Q: What does r²SCAN+rVV10//rev-vdW-DF2 give for cyclo[CH2CH2CHCHCH] adsorbed on Mo(111) (remark: the same calculation in rev-vdW-DF2 missed its lab check)?
A: The reaction energy of formation from gaseous CH4 and gaseous H2 is 3.85 eV.